Compound & Theory & Result \\
\hline
film of GaP(100) [F$\bar{4}$3m] on WO$_{3}$(001) [P4/nmm] & r2SCAN+rVV10 with HSE06 band edges & valence band step from WO$_{3}$ to GaP 1.70 eV; conduction band step from WO$_{3}$ to GaP 2.24 eV \\
film of CuGaS$_{2}$(101) [I$\bar{4}$2d] on SnSe(100) [Pnma] & r2SCAN+rVV10 with HSE06 band edges & valence band step from SnSe to CuGaS$_{2}$ -0.501 eV; conduction band step from SnSe to CuGaS$_{2}$ 0.700 eV \\
film of LaCuO$_{2}$(01$\bar{1}$2) [R$\bar{3}$m] on BaSnO$_{3}$(100) [Pm$\bar{3}$m] & r2SCAN+rVV10 with HSE06 band edges & valence band step from BaSnO$_{3}$ to LaCuO$_{2}$ 0.980 eV; conduction band step from BaSnO$_{3}$ to LaCuO$_{2}$ 2.21 eV \\
film of BN(110) [F$\bar{4}$3m] on KrF$_{2}$(101) [I4/mmm] & r2SCAN+rVV10 with HSE06 band edges & valence band step from KrF$_{2}$ to BN 2.00 eV; conduction band step from KrF$_{2}$ to BN 3.15 eV \\